Relaxed structures from a DFT study of CF4 adsorbed on a free monolayer of WSe2

They can include metastable forms and reference structures, such as a clean host or a free molecule. Learned potentials proposed many of the starting structures, and made any amorphous part.

A slab (CF4Se32W16), relaxed in r2SCAN+rVV10 with the first atom held:
53
Lattice="13.1999 0 0 -6.5999 11.4314 0 0 0 20" pbc="T T F"
Se 1.65 0.953 5
Se 4.949 0.952 5
Se 8.25 0.953 4.999
Se 11.55 0.953 5
Se 0 3.81 5.001
Se 3.3 3.81 5.001
Se 6.6 3.811 5
Se 9.9 3.81 5.001
Se -1.65 6.668 5.001
Se 1.649 6.667 4.999
Se 4.951 6.668 4.999
Se 8.251 6.668 5
Se -3.299 9.526 5
Se 0 9.526 5
Se 3.3 9.526 4.999
Se 6.601 9.526 4.999
W 0 1.905 6.665
W 3.3 1.905 6.665
W 6.6 1.905 6.664
W 9.9 1.905 6.665
W -1.65 4.763 6.665
W 1.65 4.763 6.665
W 4.95 4.763 6.665
W 8.25 4.763 6.665
W -3.3 7.621 6.665
W 0 7.621 6.665
W 3.3 7.619 6.662
W 6.6 7.621 6.664
W -4.95 10.479 6.664
W -1.65 10.479 6.665
W 1.649 10.479 6.663
W 4.951 10.479 6.664
Se 1.65 0.952 8.329
Se 4.95 0.953 8.329
Se 8.249 0.953 8.328
Se 11.55 0.952 8.33
Se 0 3.81 8.33
Se 3.3 3.81 8.329
Se 6.6 3.81 8.329
Se 9.9 3.81 8.33
Se -1.65 6.668 8.33
Se 1.651 6.669 8.329
Se 4.95 6.669 8.329
Se 8.25 6.668 8.329
Se -3.3 9.526 8.329
Se 0.001 9.527 8.33
Se 3.299 9.524 8.323
Se 6.601 9.526 8.328
F 4.954 10.185 11.345
F 3.082 11.272 11.35
F 3.118 9.176 11.884
C 3.782 10.319 11.949
F 3.976 10.646 13.216

A slab (CF4Se32W16), relaxed in r2SCAN+rVV10 with the first atom held:
53
Lattice="13.1999 0 0 -6.5999 11.4314 0 0 0 20" pbc="T T F"
Se 1.65 0.953 5
Se 4.95 0.953 5.002
Se 8.25 0.953 5.002
Se 11.549 0.953 5.001
Se 0 3.811 4.999
Se 3.301 3.811 5
Se 6.599 3.811 5.001
Se 9.898 3.811 5
Se -1.651 6.67 5
Se 1.65 6.671 5
Se 4.95 6.67 5.002
Se 8.249 6.67 5.001
Se -3.3 9.527 5.002
Se 0 9.527 5.002
Se 3.3 9.527 5.002
Se 6.599 9.527 5.002
W 0 1.905 6.664
W 3.299 1.906 6.665
W 6.6 1.906 6.666
W 9.9 1.907 6.666
W -1.652 4.765 6.663
W 1.651 4.765 6.663
W 4.949 4.764 6.666
W 8.249 4.764 6.665
W -3.3 7.622 6.666
W 0 7.622 6.666
W 3.299 7.622 6.666
W 6.6 7.622 6.666
W -4.95 10.48 6.665
W -1.65 10.48 6.666
W 1.65 10.48 6.667
W 4.95 10.48 6.666
Se 1.65 0.954 8.33
Se 4.949 0.954 8.33
Se 8.25 0.954 8.331
Se 11.551 0.954 8.331
Se 0 3.813 8.322
Se 3.298 3.811 8.33
Se 6.6 3.812 8.33
Se 9.899 3.812 8.329
Se -1.65 6.668 8.33
Se 1.649 6.668 8.33
Se 4.949 6.669 8.331
Se 8.25 6.669 8.33
Se -3.3 9.527 8.331
Se 0 9.527 8.331
Se 3.3 9.527 8.331
Se 6.6 9.528 8.331
F 0.416 2.274 11.417
F -1.589 3.084 11.372
F 0.091 4.381 11.787
C -0.403 3.165 11.957
F -0.532 2.917 13.25

A slab (CF4Se32W16), relaxed in r2SCAN+rVV10 with the first atom held:
53
Lattice="13.1999 0 0 -6.5999 11.4314 0 0 0 20" pbc="T T F"
Se 1.65 0.953 5
Se 4.95 0.954 4.997
Se 8.251 0.955 4.997
Se 11.55 0.953 5
Se 0 3.811 5
Se 3.3 3.811 5
Se 6.6 3.811 4.999
Se 9.9 3.811 5
Se -1.651 6.667 4.997
Se 1.651 6.667 4.997
Se 4.95 6.668 5
Se 8.25 6.668 4.999
Se -3.301 9.526 4.997
Se 0 9.527 4.995
Se 3.302 9.526 4.997
Se 6.6 9.527 5
W 0 1.905 6.665
W 3.301 1.905 6.664
W 6.6 1.905 6.663
W 9.9 1.905 6.664
W -1.65 4.764 6.664
W 1.65 4.764 6.664
W 4.95 4.763 6.664
W 8.25 4.763 6.664
W -3.299 7.621 6.663
W 0 7.619 6.659
W 3.3 7.622 6.663
W 6.6 7.621 6.664
W -4.949 10.479 6.664
W -1.651 10.48 6.66
W 1.652 10.48 6.659
W 4.95 10.479 6.664
Se 1.651 0.953 8.329
Se 4.951 0.952 8.328
Se 8.249 0.951 8.328
Se 11.55 0.953 8.329
Se 0 3.811 8.329
Se 3.3 3.811 8.329
Se 6.6 3.81 8.328
Se 9.9 3.811 8.329
Se -1.649 6.67 8.328
Se 1.649 6.67 8.328
Se 4.949 6.669 8.328
Se 8.251 6.669 8.328
Se -3.298 9.526 8.328
Se 0.001 9.526 8.316
Se 3.298 9.527 8.328
Se 6.6 9.527 8.329
F -1.388 10.413 11.359
F -0.577 8.416 11.551
F 0.739 10.133 11.641
C -0.463 9.673 11.954
F -0.63 9.732 13.265

A slab (CF4Se32W16), relaxed in r2SCAN+rVV10 with the first atom held:
53
Lattice="13.1999 0 0 -6.5999 11.4314 0 0 0 20" pbc="T T F"
Se 1.65 0.953 5
Se 4.95 0.954 5
Se 8.25 0.954 5
Se 11.55 0.955 4.998
Se 0 3.813 4.999
Se 3.3 3.812 5
Se 6.6 3.813 5
Se 9.9 3.813 5
Se -1.65 6.67 5
Se 1.65 6.671 5
Se 4.95 6.67 5
Se 8.25 6.67 5.001
Se -3.3 9.528 5
Se 0 9.528 5
Se 3.3 9.529 5
Se 6.6 9.528 5
W 0 1.908 6.662
W 3.3 1.907 6.664
W 6.599 1.908 6.664
W 9.901 1.908 6.664
W -1.65 4.765 6.664
W 1.65 4.765 6.664
W 4.95 4.765 6.665
W 8.25 4.765 6.665
W -3.3 7.623 6.665
W 0 7.623 6.665
W 3.3 7.623 6.664
W 6.6 7.623 6.665
W -4.95 10.48 6.665
W -1.65 10.481 6.665
W 1.65 10.48 6.665
W 4.95 10.481 6.664
Se 1.65 0.955 8.328
Se 4.95 0.955 8.329
Se 8.249 0.957 8.326
Se 11.552 0.956 8.327
Se 0 3.812 8.329
Se 3.3 3.812 8.329
Se 6.599 3.812 8.329
Se 9.9 3.812 8.329
Se -1.65 6.67 8.329
Se 1.65 6.671 8.329
Se 4.949 6.671 8.329
Se 8.25 6.67 8.33
Se -3.3 9.528 8.329
Se -0.001 9.528 8.329
Se 3.301 9.528 8.329
Se 6.599 9.528 8.329
F 10.051 0.222 11.294
F 1.586 10.556 11.31
C 8.931 0.001 11.967
F 8.264 1.136 12.099
F 2.626 10.95 13.164
